Computed values

Q: What does VASP (PBE, half hole) give for the dimerized H3CO-Si(O)-O-Si-OH surface subjected to +0.5% strain?
A: The O 1s shift is 0.31 eV, the Si 2p shift of the left atom is 1.98 eV and the Si 2p shift of the right atom is 1.66 eV.

Q: What does PBE0 give for HfTe3O8 (Ia-3)?
A: The energy of formation is -1.7 eV per atom.

Task: estimate the DFT-r2SCAN result for monoclinic K4Y3Cu3S8 (#12).
Answer: energy of formation -1.6 eV per atom

Q: What does RPBE give for the (110) surface of Heusler Co2TiSn (Fm-3m)?
A: The adsorption energy of C by RPBE is 1.21 eV, the adsorption energy of CH3 by RPBE is 0.49 eV and the adsorption energy of C less that of CH3 by RPBE is 0.73 eV.